Computed values

SnGe6Se3Te4 (Cm, No. 8), V_Se[0] (site 1 of 3), 42-atom cell, from the pure elements by vdW-DF-cx (remark: doubtful: it includes the strain energy of another functional's geometry) -> E_form 2.9 eV
ZnCuIrY3Mg3 (P3, No. 143), Ir_Mg[0], 27-atom cell, from the pure elements by PBEsol -> E_form -0.2 eV